* gaseous SeMe(NiPr2), name: (diisopropylamido)(methyl)selenium: ωB97M-V//ωB97X-D3(BJ) Se 4p character of the excess-electron orbital in the fragmented anion 93 %, RMS radius of the excess-electron orbital in the fragmented anion 1.7 angstrom